{"compound": "LiInTe2", "space_group": "P3m1", "method": "r2SCAN+rVV10", "net magnetic moment μ [μB per atom]": 0.00}
{"compound": "ScCuSi", "space_group": "Pnma", "method": "GGA-PBE", "calculated bandgap energy [eV]": 0.00}
{"compound": "tetragonal SrH₂F₄", "space_group": "P4/mmm, No. 123", "method": "HSE06 hybrid DFT", "calculated smallest direct gap [eV]": 9.57}
{"compound": "rhombohedral MgLi₃Si₂", "space_group": "R3m, No. 160", "method": "r2SCAN meta-GGA", "formation energy [eV per atom]": -0.20}
{"compound": "D023-ZrGa3", "space_group": "I4/mmm", "method": "GGA-PBEsol", "resistivity ρ at 300 K [μΩ·cm]": 12.1}
{"compound": "monoclinic CdAgTlSe₂", "space_group": "P2/m, No. 10", "method": "r2SCAN+rVV10", "calculated bandgap energy [eV]": 0.59}
{"compound": "monoclinic ordered GeTe₀.₅Se₀.₅", "space_group": "P2₁/c, No. 14", "method": "r2SCAN+rVV10", "net magnetic moment μ [μB per atom]": 0.00}
{"compound": "orthorhombic CoZr₃", "space_group": "Cmcm, No. 63", "method": "r2SCAN meta-GGA", "density ρ [g/cm^3]": 6.93, "energy relative to competing phases [meV/atom]": 24, "atomization energy per atom [eV per atom]": 5.58, "N(EF) [per eV per atom]": 0.98, "observed": "density = 7.07 g/cm³ (PuBr3 (BRe3) type)"}
{"compound": "tetragonal HoOI", "space_group": "P4/nmm, No. 129", "method": "r2SCAN+D4", "wavenumber of the lowest optical phonon at the Γ point [1/cm]": 53, "maximum zone-center phonon frequency with LO-TO splitting [1/cm]": 568, "lowest principal static relative permittivity": 5.54}
{"compound": "orthorhombic Al₉Os₃Hf₂", "space_group": "Cmcm, No. 63", "method": "a learned potential, quasi-harmonic to first order, on a structure that the potential relaxed and DFT didn't", "thermal expansion coefficient along the c axis at 300 K from a machine-learned potential [ppm/°C]": 4.4}
{"compound": "tetragonal AcTeSe", "space_group": "P4/nmm, No. 129", "method": "r2SCAN+rVV10", "minimum principal-axis plasma energy ħω_p,min [eV]": 0.79, "integrated solar absorptance A_sol of an optically flat surface [%]": 47, "localised surface plasmon Q factor (−ε1/ε2) for 1064 nm light": 6.57, "R at 1064 nm [%]": 71, "luminous transmittance in daylight (10 nm film) [%]": 90, "difference in reflectivity between polarization directions at a wavelength of 1064 nm [points]": 72}
{"compound": "orthorhombic AlAuS₃", "space_group": "Pmma, No. 51", "method": "HSE06+D3", "formation energy [eV per atom]": -0.52}
{"compound": "trigonal HfAlGaS₅", "space_group": "P3̄m1, No. 164", "method": "r2SCAN+rVV10", "remark": "or more", "electron effective mass in the heaviest direction [m_e]": 50, "maximum eigenvalue of the hole effective-mass tensor [m_e]": 50}
{"compound": "monoclinic Ta₂Ba₃S₈", "space_group": "P2/m, No. 10", "method": "r2SCAN+rVV10", "density ρ [g/cm^3]": 5.25, "energy relative to competing phases [meV/atom]": -31, "atomization energy per atom [eV per atom]": 5.52}
{"compound": "6H hexagonal perovskite Ta₂SrBa₃O₉", "system": "gap: G0W0, wavelength: 233, thickness: 500", "method": "r2SCAN+rVV10 with independent particles and G0W0's gap", "polarization-dependent absorption edge shift [eV]": 0.19, "α(233 nm) [per μm]": 0.00, "ε∞ (IPA)": 3.57, "Abbe number (νd)": 49.3}
{"compound": "cubic In₆MgSr", "space_group": "Fm3̄m, No. 225", "method": "r2SCAN meta-GGA", "integrated solar absorptance A_sol of an optically flat surface [%]": 15, "localised surface plasmon Q factor (−ε1/ε2) for 532 nm light": 2.20, "R at 532 nm [%]": 84, "luminous transmittance in daylight (10 nm film) [%]": 21, "difference in reflectivity between polarization directions at a wavelength of 532 nm [points]": 0}
{"compound": "NiSi3P4", "space_group": "I-42m", "method": "r2SCAN+rVV10", "formation energy [eV per atom]": -0.30}
{"compound": "tetragonal CdRb₂SiTe₄", "space_group": "I4̄2m, No. 121", "method": "r2SCAN+rVV10", "density ρ [g/cm^3]": 4.94, "energy relative to competing phases [meV/atom]": -24, "atomization energy per atom [eV per atom]": 2.98}
{"compound": "Mg4BeSi10O25", "space_group": "Cc", "method": "r2SCAN meta-GGA", "formation energy [eV per atom]": -3.00}
{"compound": "Li2MgSnTe4", "space_group": "I-4", "method": "HSE06 hybrid DFT", "calculated smallest direct gap [eV]": 2.19}
{"compound": "Ge2BrCl3", "space_group": "P3m1", "method": "optB86b-vdW", "formation energy [eV per atom]": -0.85}
{"compound": "AgNbMoO6", "space_group": "P21", "method": "r2SCAN with independent particles and HSE06's gap, at 589 nm", "Δn at 589 nm (for hν < direct Eg)": 0.169, "refractive index n at 589 nm (below the direct band gap)": 2.49}
{"compound": "rhombohedral ScNaS₂", "space_group": "R3̄m, No. 166", "method": "DD-r2SCANH", "calculated bandgap energy [eV]": 3.21}
{"compound": "K2HfO3", "space_group": "Cmc21", "method": "HSE06 hybrid DFT", "calculated smallest direct gap [eV]": 5.29}